First-principles data

Compound & Symmetry & System & Method & Remark & Energy of substitution [eV] \\
\hline
tetragonal CrMn$_{2}$Ni & P4/mmm & W-for-Cr substitution ($\mathrm{W_{Cr}}$), site fraction 1/8 & r²SCAN & doubtful: it includes the strain energy of another functional's geometry & 0.5 \\
tetragonal VCr$_{2}$Mn$_{3}$ & P4/mmm & W-for-Cr substitution ($\mathrm{W_{Cr}}$), site fraction 1/8 & MACE-MPA-0 (machine-learned potential) & - & 0.1 \\